First-principles data

a free-standing (010) film of 6 cation layers cut from polar orthorhombic (Pca21) ZrO2, polar axis c, 2×1 cell, bare, doped with 1 Si for Zr per 54 Å² cell, dopants in the middle layers / r2SCAN+rVV10 (remark: not checked against measurements) / Si incorporation energy with uptake of α-cristobalite SiO2 and release of monoclinic ZrO2: 0.689 eV per Si / absolute change on doping in the vacuum-level difference between the two faces: 0.09 eV
free-standing (001) slab of antipolar orthorhombic (Pbca) Hf0.5Zr0.5O2 with 6 cation layers, indexed on a 10.0 × 5.2 × 5.1 Å cell, Hf and Zr in alternate planes, bare, doped with 1 Si for Hf per 53 Å² cell, dopants in the outermost cation layer / LDA on r2SCAN+rVV10 geometries (remark: not checked against measurements) / Si incorporation energy with uptake of α-cristobalite SiO2 and release of monoclinic HfO2: -0.495 eV per Si / change in vacuum-level offset upon doping (face nearer the dopants minus far face): 0.16 eV